First-principles data

formula & space group & system & functional & formation energy E_f [eV] \\
\hline
Zn3SeTe2 & P3m1 & neutral O interstitial, 36-atom cell, from the pure elements & MACE-MPA-0 (machine-learned potential) & -0.39 \\